DFT results

ferroelectric orthorhombic HfO$_{2}$, Al substituting for Hf (AlHf), charge +1, spin 1, about C1 symmetry, nucleus: Hf with 7 O at 2.08 to 2.22 Å, 2.16 Å from the atom with the most spin
functional: DD-PBE0 on HSE06 geometries
remark: a lower, rearranged state exists; the electron may be partly the host's own
spin density integrated over the atom's Voronoi cell: -0.012 electrons

beta-SiC, Pt substituting for C (PtC), q = +1, 1 unpaired spin, defect density 1e20 cm⁻³, without phonon-carrier scattering
functional: r2SCAN + T-matrix and Boltzmann transport
remark: this method missed its lab check on dopants that give free carriers; the defect's scattering is probably a little low; leaves out scattering by the defect's spin or reorientation
mean phonon relaxation rate due to defect scattering at 2 THz: 12 ns⁻¹
mean phonon relaxation rate due to defect scattering at 3 THz: 770 ns⁻¹
mean phonon relaxation rate due to defect scattering at 4 THz: 87 ns⁻¹
mean phonon relaxation rate due to defect scattering at 6 THz: 49 ns⁻¹
mean phonon relaxation rate due to defect scattering at 8 THz: 100 ns⁻¹
mean phonon relaxation rate due to defect scattering at 12 THz: 120 ns⁻¹